compound  case  theory  remark  result
β-Si₃N₄(0001) (F: 6.0 nm⁻², NH: 6.0 nm⁻²)  etch step (*N)2SiF2 + CHF3(g) → (*N)SiF3 + *N(CHF2) (CHF3 breaking the Si-N back bond; once the site has reacted with 1 HF; the site also has a dative bond to *NH2), lateral cell size: 1.50 nm²  HSE06-D3(BJ)//r2SCAN+rVV10  not checked against measurements; other bonds change too  reaction energy (from the separated reactants to the product, at the best site found) 0.30 eV
decomposition of surface-bound CH₃O to surface-bound CH₃ and oxygen adatom on Ir(100)  -  rev-vdW-DF2  not checked against measurements  reaction energy (each species adsorbed separately) -0.19 eV
the reaction TaI* → Ta* + I* on Al-terminated Al3Ta(110) precovered with 17.2 Al per nm²  1.4 nm² cell  r2SCAN+rVV10//rev-vdW-DF2  this method puts whole depositions too far uphill; the surface itself rearranges; an adsorbed state may be short-lived  reaction energy (each species adsorbed separately) 0.94 eV
dissociation of adsorbed N₂H₄ into adsorbed NH₂NH and H on CH₂CHCHCH₂-precovered Mo(110) (1.8 CH₂CHCHCH₂ per nm²)  periodic surface cell of 1.12 square nanometres  r2SCAN+rVV10//rev-vdW-DF2  not checked against measurements; the layer has a lower arrangement that the search missed  reaction energy (each species adsorbed separately) -1.57 eV